DFT results

Formula, Space group, System, Theory, Computed E_g^dir [eV]
Ag2HgSiSe3Te, Cm, -0.75% biaxial strain in the (001) plane, r2SCAN+SOC, 0.321